Calculated properties

| compound | case | method | remark | coverage-induced change in adsorption energy from the clean surface (positive if weaker) [eV] |
|---|---|---|---|---|
| CH3C(O)CC(CH3)O adsorbed on Mo(110) already carrying 11.4 O adatoms per square nanometre | supercell area of 1.75 nm² | r2SCAN+rVV10//rev-vdW-DF2 | the same calculation in rev-vdW-DF2 missed its lab check on clean surfaces; the layer has a lower arrangement that the search missed; the clean surface's cell may differ in width | 1.29 |